First-principles data

clean RuAl(110) slab, C atom (in C10H9Ru; bonded to H and 2 C, and to Ru of the surface) of reacted RuCp2 (split into C10H9Ru (on Al and Ru) and H (on Ru)), adsorbate coverage of 1.00 per nm² by r2SCAN ΔSCF on r2SCAN+rVV10 geometries (remark: its lab check passed, but had no case like this; other products may be lower) -> C 1s BE (vs. E_F, one-point calibration to experiment) 283.85 eV
amorphous Al2O3 with 7.2 F per nm², reaction Al(acac)3* → Al vacancy + Al(acac)3(g) at a top Al atom (originally bonded to 2 O and 2 F), 1.11 nm² cell by ωB97M-V//r2SCAN+rVV10 (remark: not checked against measurements; a state may be metastable; crowded by its periodic images; one patch of a glass that a learned potential made; the surface is metastable, as it has a lower form) -> desorption energy of the etching product 2.41 eV
substitutional Hf on the Nb site at the 180° (11-20) domain wall of LiNbO3 (R3c), Y wall, defect charge -1, fractional position (0, 0, 0) in the non-polar parent's rhombohedral cell, areal density one defect per 82 Å² by PBEsol on r2SCAN+rVV10 geometries (remark: not checked against measurements; uncorrected for its images' field, which can attract the wall) -> domain-wall step barrier through the defect, easier direction 0.127 eV, E_a for the wall step through the defect, harder direction 0.128 eV, E_a for domain-wall motion past the defect (overall, easy direction) 0.244 eV, E_a for domain-wall motion past the defect (overall, hard direction) 0.246 eV
Σ17 (410)/[001] symmetrical tilt boundary in FCC Au by RPBE (remark: the same calculation in r2SCAN missed its lab check) -> excess energy of the grain boundary per unit area 0.352 J/m2
free-standing (101) slab of polar orthorhombic (Pca21) HfO2 with 8 cation layers, polar axis c, with 1 × (O²⁻ added on the positive face and O²⁻ taken off on the negative face) per 36 Å² cell by r2SCAN+rVV10 (remark: not checked against measurements) -> E(parent bulk) − E(monoclinic P21/c bulk) 44.8 meV per cation, vacuum level difference between the polar faces (positive minus negative) 1.32 eV, ionization energy shift with respect to the bare film (referenced to the bulk band edge, average of both faces) -0.66 eV
w-AlN with 12.5% Ge and 4.17% compensating vacancies on the cation sublattice, fully relaxed, one Al40Ge6N48 SQS, lowest unconstrained polarization switching pathway found for 48 f.u. by r2SCAN+rVV10 -> V‡ per cation site 21.29 Å3, transition-state c/a ratio 1.619, calculated band gap E_g (at the transition state) 2.8 eV
Ga dangling bond with two As and one O back-bond near the Al2O3/cation-terminated In0.5Ga0.5As(001) interface, 0.5 Å into the In0.5Ga0.5As from interface 2, the lower cation-terminated (001) face of In0.5Ga0.5As against Al2O3, total charge 0, reaction: among the atoms of Ga• + HF, a step that breaks In-As, In-F, Al-O and O-H and forms Ga-F, In-H and Al-F by RPBE + transition-state theory with a kT/h prefactor (remark: one path at one site in one model; a more direct path may be much lower; the products have a lower arrangement; not checked against measurements) -> log10 k_−1 (k_−1 in s⁻¹, reverse step, ZPE-corrected) at 125 °C 10.7, log10 k_−1 (k_−1 in s⁻¹, reverse step, ZPE-corrected) at 400 °C 11.9
MoSi2-type PdZr2 (I4/mmm, tetragonal), DFT-r2SCAN optimised crystal structure by DFT (PBEsol) -> ρλ along the a axis at constant λ 12.3 ×10⁻¹⁶ Ω m², ρ₀λ product along c (constant mean free path approximation) 13.5 ×10⁻¹⁶ Ω m², ρλ product (constant mean free path, from the direction-averaged conductivity) 12.7 ×10⁻¹⁶ Ω m²
polar orthorhombic (Pca21) HfO2 with Ca on 6.25% of the cation sites and compensating vacancies on 3.12% of the O sites, stress-free, one quasi-random Hf30Ca2O62 cell, uniform polarization reversal with oxygen crossing the cation planes, through Pbcm by HSE06 on r2SCAN+rVV10 geometries (remark: not checked against measurements) -> ΔE_sw (switching barrier) 178.7 meV per formula unit
orthorhombic Rh2Si(111) surface (Pnma, orthorhombic), outer planes as cut: Rh/Si/Si/Rh at depths of 0.0/0.6/0.8/0.9 Å, axes: 5.5 × 3.9 × 7.4 Å by rev-vdW-DF2 (remark: not checked against measurements) -> work function 4.7 eV
InGaZnO4 with an amorphous structure, Ga atom (bonded to 4 O; 3.42 Å from the defect) at an O vacancy holding one H (charge +1; as H on metal; the missing O was bonded to 2 In and 1 Zn; nearest metals In at 2.1 Å, In at 2.1 Å, Zn at 2.3 Å, Ga at 2.9 Å and Zn at 3.1 Å) by LAK on r2SCAN geometries (remark: such values missed their lab check; a learned potential made the glass; the structure isn't a minimum in HSE06) -> C_Q(⁷¹Ga) -19.7 MHz
beta-gallia (C2/m, monoclinic), H–O defect pair (H_i–O_i), most stable geometry for each charge state by HSE06 hybrid DFT (remark: the pair may not be bound; the supercell may bias an open shell's anisotropy; not checked against measurements) -> min eig(P_ij), elastic dipole tensor, q = +2, E_F − E_VBM = 0 (positive for expansion) 8.6 eV, intermediate principal value of the elastic dipole tensor (positive = expansive) for charge state +2, Fermi level at the VBM 14.8 eV, highest principal component of the elastic dipole tensor, P_max (charge state +2, Fermi level at the valence band maximum, positive for expansion of the host) 19.1 eV